Mg substituting for Si at the coincidence interface of tetragonal WSi2(110) with Ti-terminated TiN(111), one solute atom per 0.71 nm², matched at 4:9 surface cells, rotated by 0.2°, TiN strained by 1.2% and 0.4% | r2SCAN (remark: not checked against measurements; an idealized interface, with no sites tried inside the TiN) | segregation energy at the most stable site, relative to a substitutional site in bulk WSi$_2$ (negative = favorable segregation): 0.13 eV
antiferrodistortive STO, Ti-site Ir, total magnetic moment 3 μB for q = +2 and 2 μB for q = +1 | HISS (remark: depends on the cell's size; may include a distortion of the host itself; this method missed its lab check) | (2+/+) defect level above the top of the valence band: 1.50 eV | (2+/+) defect level below the bottom of the conduction band: 2.56 eV
amorphous-phase TiO$_2$, reaction Ti-O + HCl → Ti-Cl + H-O of one molecule with one Ti-O bond, for one 1.92 Å Ti–O bond chosen for its low-energy transition state, attacked Ti coordinated by 5 O, leaving O by 3 Ti, Ti–O–Ti angles 101° and 131° to that bond | rev-vdW-DF2 on r2SCAN+rVV10 geometries (remark: the same calculation in r2SCAN+rVV10 missed its lab check on reaction energies; a learned potential made the glass; other bonds change too; the search is unsure in glasses with a metal; the attacked bond doesn't fully break) | ΔE$_{rxn}$ (vs. free molecule + empty glass, negative = favourable): 0.16 eV
B diffusion along the (10-12)[1-210] symmetric tilt grain boundary in hcp Ru | r2SCAN (remark: this method missed its lab check) | E(substitutional B) − E(most stable B state there): 0.38 eV | interstitial boron energy relative to the most stable boron state there: 0.00 eV
Si (space group Fd-3m), interstitial Ar at the Frank partial of interstitial type, Burgers vector 1/3⟨111⟩, line along ⟨110⟩, fault plane (111), core structure: 5/7 ring, with every atom fourfold, one defect per 15.4 Å of line | r2SCAN | distance between argon and its closest atom in the bulk, charge 0: 2.55 Å | Löwdin partial charge of Ar in the bulk for the 0 charge state: 0.30 e | relaxation volume in the bulk, charge state 0: 25.0 Å³
gaseous Sb(NHMe)3, name: tris(methylamido)antimony | ωB97X-D3(BJ) | shortest Sb–N bond length (central atom to ligand): 2.011 Å | longest Sb–N distance from the central atom to a ligand: 2.023 Å | smallest nitrogen–antimony–nitrogen angle: 88 degrees | largest angle subtended at Sb by two N atoms: 105 degrees
antipolar Pbca Hf$_{0.5}$Zr$_{0.5}$O$_2$ (201) slab in vacuum (8 cation layers), indexing cell: 10.0 × 5.2 × 5.1 Å, cation order: alternating Hf/Zr planes, H$_2$O coverage: 3 per 75 Å² cell on each face | r2SCAN+rVV10 (remark: not checked against measurements; sensitive to the arrangement of H) | average bond length in cation layer 1 from the surface with the higher vacuum level: 2.084 Å | average bond length in cation layer 2 from the surface with the higher vacuum level: 2.142 Å | average bond length in cation layer 3 from the surface with the higher vacuum level: 2.140 Å | average bond length in cation layer 4 from the surface with the higher vacuum level: 2.141 Å | average bond length in cation layer 5 from the surface with the higher vacuum level: 2.141 Å | average bond length in cation layer 6 from the surface with the higher vacuum level: 2.141 Å
near-interface N dangling bond back-bonded to two Si for Si$_3$N$_4$ on Si(001), 3.0 Å into the amorphous Si3N4 from interface 1, total charge 0, reaction: N-H + H′2 → N-H′ + HH′ | HSE06 + transition-state theory with a kT/h prefactor (remark: one path at one site in one model; the products have a lower arrangement; not checked against measurements) | log10(k$_{reverse}$ [s⁻¹]) at 125 °C, incl. ZPE: -7.0 | log10(k$_{reverse}$ [s⁻¹]) at 400 °C, incl. ZPE: 1.4
Pca2_1 Hf$_{0.5}$Zr$_{0.5}$O$_2$(001) ferroelectric capacitor with Si-terminated CoSi$_2$(001) electrodes under short-circuit boundary conditions, 8 cation planes thick, ordered alloy, fluorite-type CoSi2 strained to fit the film, abrupt single-domain model, polarization counted from cubic fluorite, with 1 O removed for each outermost cation at its top interface, at the bottom electrode | PBEsol on r2SCAN+rVV10 geometries (remark: the same calculation in r2SCAN+rVV10 missed its lab check; the electrode is strained by up to 5.1%; electrons in the film probably pin an interface's barrier; includes any change in the interface's bonding) | n-type SBH difference between polarization states (away from minus toward the electrode): -0.32 eV
a-Si$_3$N$_4$ with 4.3 NH$_2$ sites/nm² and 4.3 NH sites/nm², band of the Hf-N stretch of N bonded to two C and Hf (mixed with the torsion of CH3 bonded to N; one mode per cell) at the reacting site after the step N-H* + Hf(NMe2)4 → N-Hf(NMe2)3* + HNMe2, cell area 1.2 nm² | r2SCAN+rVV10 (remark: one small patch, and a learned potential made the glass; the product may have lower forms; less sure, as it couples to atoms that were held) | portion of the band attributable to the stated motion: 41 %
amorphous indium gallium zinc oxide with an atomic ratio of In:Ga:Zn = 5:1:6, O atom (bonded to 3 In; 2.82 Å from the defect) at an O vacancy holding one H (charge -1; as H on metal; the missing O was bonded to 2 In and 2 Zn; nearest metals Zn at 1.8 Å, In at 1.9 Å, In at 1.9 Å, Zn at 2.5 Å and Zn at 3.1 Å) | LAK on r2SCAN geometries (remark: such values missed their lab check; a learned potential made the glass; the structure isn't a minimum in HSE06; metals trap two of the electrons, and in HSE06 such forms are almost never as stable as charge +1; the sign means little, as η is near 1) | nuclear quadrupole coupling constant C_Q of ¹⁷O: 2.93 MHz
zircon-type ZrSiO$_4$, O-site vacancy, total magnetic moment 0 μB for q = 0 and 1 μB for q = -1 | HISS (remark: such values missed their lab check) | vertical absorption energy for exciting an electron from the defect at charge -1 to the conduction band: 1.82 eV | vertical emission energy for radiative capture of a hole by the defect in charge state -1: 5.60 eV | vertical optical ionization energy, hole to the valence band, initial charge state 0: 7.40 eV
Si vacancy near the HfSiO$_4$/Si(001) interface, 0.4 Å into the Si from interface 1, the upper (001) face of Si against HfSiO4, at a site bonded to 2 O + 2 Si | HSE06 (remark: one site in one model; this method missed its lab check) | A$_{iso}$(29Si) of the atom with the highest spin population, q = -1: -229.1 MHz
the reaction Al(C2H5)(Cp)* → Al(Cp)* + C2H5* on Al/Cu-terminated θ-CuAl2(101) | r2SCAN+rVV10//rev-vdW-DF2 (remark: the same calculation in rev-vdW-DF2 missed its lab check) | activation energy from the adsorbed reactant: 0.56 eV
amorphous In-Ga-O with In:Ga = 2:1, O atom (bonded to 2 In and 1 Ga at 1.98 to 2.16 Å), defect-free quenched configuration #4 | LAK on r2SCAN geometries (remark: such values missed their lab check; a learned potential made the glass) | nuclear quadrupole coupling constant C_Q of ¹⁷O: 4.16 MHz
In$_2$O$_3$ with an amorphous structure, O atom (bonded to 3 In; 3.43 Å from the defect) at an O vacancy (charge +2; the missing O was bonded to 3 In; nearest metals In at 2.2 Å, In at 2.3 Å, In at 2.4 Å, In at 3.1 Å and In at 3.2 Å) | HSE06 on r2SCAN geometries (remark: such values missed their lab check; a learned potential made the glass) | nuclear quadrupole coupling constant C_Q of ¹⁷O: 4.69 MHz